DFT results

Q: What does DD-PBE0 on HSE06 geometries give for the Na_Mg–V_Mg complex in periclase (magnesium oxide) (charge -1, spin 1, about C2v symmetry, nucleus: Na with 6 O at 2.21 to 2.25 Å, part of the defect, 2.25 Å from the atom with the most spin)?
A: The quadrupole coupling eQVzz/h of ²³Na is -2.42 MHz and the net spin on the atom (in its Voronoi cell) is 0.000 electrons.

Q: What does harmonic transition-state theory on r²SCAN+rVV10//rev-vdW-DF2 give for cyclo[CH(SiH₂)CHCHCHCH]* → Cp(ads) + SiH₂* on the Co/Si-terminated (110) surface of CoSi₂ (remark: the same calculation in rev-vdW-DF2 missed its lab check on barriers)?
A: The log10 of the forward rate constant in s⁻¹ (200 °C) is 6.5, the log10 of the forward rate constant in s⁻¹ (300 °C) is 7.8, the log10 of the forward rate constant in s⁻¹ (400 °C) is 8.7 and the log10 of the backward rate constant in s⁻¹ (300 °C, per site at unit coverages) is 6.8.